Simulation summary

We ran B3LYP-D4/C-PCM with no outer waters on the aqueous [Ga(H<sub>2</sub>PO<sub>4</sub>)<sub>3</sub>(H<sub>2</sub>O)<sub>3</sub>] complex (octahedral, singlet, ligand bound by 3 phosphoryl O, protonated at phosphoryl O ×6; ligand, in any protonation state: phosphate) (remark: a structure keeps a stray imaginary mode) and found that its O–H bond length for the most positively charged H is 0.973 Å, its zero point energy E<sub>ZP</sub> is 507.8 kJ mol⁻¹ and its CN of Ga is 6.
When the aqueous [Au(C<sub>2</sub>H<sub>8</sub>N<sub>2</sub>)(OH)] complex (linear, singlet, ligand bound by 1 amine N; ligand, in any protonation state: ethylenediamine) is calculated with B3LYP-D4/C-PCM with no outer waters, the O–H bond length for the most positively charged H is 0.969 Å, the zero point energy E<sub>ZP</sub> is 330.5 kJ mol⁻¹ and the CN of Au is 2.
When aqueous [Ir(C2H4NO2)(H2O)4]²⁺ (octahedral, singlet, ligand bound by 1 amine N and 1 carboxyl O; ligand, in any protonation state: glycinate) is calculated with B3LYP-D4/C-PCM with no outer waters, the O–H bond length for the most positively charged H is 0.975 Å, the zero point energy E<sub>ZP</sub> is 462.3 kJ mol⁻¹ and the CN of Ir is 6.
When [Cu(C<sub>4</sub>H<sub>2</sub>O<sub>4</sub>)(H<sub>2</sub>O)<sub>2</sub>]− in water (T-shaped, singlet, ligand bound by 1 carboxyl O; ligand, in any protonation state: maleate) is calculated with B3LYP-D4/C-PCM with no outer waters, the O–H bond length for the most positively charged H is 0.971 Å, the zero point energy E<sub>ZP</sub> is 280.0 kJ mol⁻¹ and the CN of Cu is 3.